Calculations on RbZnIn2P3 [P42/mmc] with r2SCAN yield an E_form of -0.42 eV/atom.
With r2SCAN, we obtain for TiTa4N6 [P6_322] a shear modulus of 204 GPa and a Young's modulus (Y) of 498 GPa.
Calculations on Ta2ReRh [Fm-3m] with LDA yield a bulk modulus B0 of 289 GPa.
Calculations on chalcopyrite BeGeN2 (temperature: 300, bands: hse06, carriers: holes, doping: 19) with strained cells' stresses (r²SCAN) yield a longitudinal elastic constant supplied to AMSET of 416 GPa.
With Boltzmann equation in PET-OMat, on a structure that the potential relaxed and DFT didn't, we obtain for NiAl2O4 [P4_122] (temperature: 300) an off-diagonal fraction κOD/κL at 300 K (phonon Boltzmann transport, MLFF) of 2.00 %, a fractional four-phonon scattering rate Γ4/Γ_tot of heat-carrying phonons at 300 K from the Boltzmann transport equation (BTE) using an ML interatomic potential of 2.0 %, a phonon mean free path at which the normalized cumulative κL reaches 0.5 (BTE with an MLFF, T = 300 K) of 158.3 nm, a MLIP lattice thermal conductivity in the a direction at 300 K from the phonon BTE of 27.37 W/mK, a MLIP-BTE κl ∥ b at 300 K of 27.37 W/mK and a MLIP-based BTE lattice thermal conductivity along c at 300 K of 30.50 W/mK.
With r2SCAN, we obtain for the (10-10) surface of BaAg3AuCd [P-6m2] a surface formation energy of 0.69 J/m2.
Calculations on Rh2Si [Fm-3m] with r2SCAN yield a spin polarization P of the electric current (P < 0 for minority spin) of 0.00 %.
Calculations on AgBi2Cu3O7 [P2/m] with r2SCAN yield a D_calc of 8.05 g/cc, a ΔE vs. competing phases of 97 meV/atom, a cohesion energy of 3.81 eV/atom and a DOS at the Fermi level of 0.11 per eV per atom.
Calculations on ordered In1.5Al0.5Ge0.5Si0.5As2 [Cm] with r²SCAN+rVV10 yield a volume of 25.4 Å³ per atom.
Calculations on GdYO2Te [I4mm] with r2SCAN yield a total magnetic moment per atom of 0.00 μB/atom.
With r²SCAN+rVV10, we obtain for the ZrTl3(114) surface [I4/mmm] a surface formation energy of 0.78 J/m2.
Calculations on LiHg2InTe4 [I-4] with r2SCAN yield a volume of 34.2 Å³ per atom.
Calculations on the (001) surface of HfSn2S4 [Pnma] with r2SCAN yield a valence band maximum below the vacuum level of 4.64 eV.
Calculations on Fe2O2(SO4) [I4/mcm] with r²SCAN+U yield a volume of 13.6 Å³ per atom.
Calculations on Pt6AsS11 [P2/m] with Boltzmann equation in r²SCAN yield a fractional contribution of intermode tunnelling to κph at T = 300 K from the phonon Boltzmann equation in r2SCAN of 0.80 % and an average frequency-normalised phonon broadening at 300 K at the r2SCAN level of 0.3 %.
Calculations on Ca3Al2Ge3O12 [I41/acd] with r2SCAN yield a volume of 11.1 Å³ per atom.